DFT results

With PBEsol on HSE06 geometries, we obtain for a regular Si-Si bond with added Cl (charge +1; 1.5 Å into the Si from the interface; nearest its centre are Si at 0.9 Å, Cl at 2.0 Å and Si at 2.0 Å) in a stack of SiO2 on Si(001) (model 2) (remark: atoms' shifts narrowly missed their lab check; one small model of the interface; the named bond stays whole, and another breaks) a change in initial-state Si 2p binding energy caused by the defect at one atom 5.5 Å from its centre of 0.27 eV. Calculations on interstitial H (charge -1; 0.4 Å into the Si from the Si/SiO2 interface at the channel's upper face; nearest its centre are H at 0.0 Å, Si at 1.6 Å and O at 2.3 Å) in a stack of HfO2/SiO2 on Si(001) with PBEsol on HSE06 geometries (remark: atoms' shifts narrowly missed their lab check; one small model of the interface) yield a change in initial-state Si 2p binding energy caused by the defect at one atom 3.6 Å from its centre of -0.29 eV, a change in initial-state O 1s binding energy caused by the defect at one atom 3.7 Å from its centre of -0.35 eV, a change in initial-state Si 2p binding energy caused by the defect at one atom 4.0 Å from its centre of -0.26 eV and a change in initial-state O 1s binding energy caused by the defect at one atom 4.2 Å from its centre of -0.18 eV. Calculations on a Si dangling bond (backed by three O) (charge -1; 4.7 Å into the amorphous SiO2 from the interface at the Si face (0001) of 4H-SiC; nearest its centre are Si at 0.0 Å, O at 1.7 Å and O at 1.7 Å) in a stack of SiO2 on the polar faces of 4H-SiC with PBEsol on HSE06 geometries (remark: atoms' shifts narrowly missed their lab check; one small model of the interface) yield a change in initial-state Si 2p binding energy caused by the defect at one atom 3.9 Å from its centre of -0.68 eV and an average initial-state Si 2p BE shift due to the defect for 2 atoms 4.0 Å from its center of -0.66 eV.